Computed values

| Crystal | Case | Theory | Remark | Bond length d(Sn-O) [angstrom] | Bond length d(Sn-C) [angstrom] | Sn–O bond length to the surface [angstrom] | z coordinate relative to the highest non-hydrogen atom of the slab without adsorbate [angstrom] |
|---|---|---|---|---|---|---|---|
| hydroxylated wurtzite ZnO(0001), with 5.6 bridging OH per nm² | Sn atom (in C2H7OSn; bonded to O and 2 C, and to O of the surface) of the adsorbed product of the step O-SnMe3* + H2O → O-SnMe2(OH)* + CH4 (earlier: SnMe4 binds at O-H and loses Me as CH4), coverage 0.92 per nm² | r2SCAN+rVV10 | the slab has an unscreened polarization field; the product may have lower forms | 2.02 | 2.14 | 1.95 | 1.7 |